Crystal  Symmetry  Method  Average distance between Sr and its 7 nearest neighbours [Å]
SrHBr$_{2}$  Pm  r2SCAN  3.088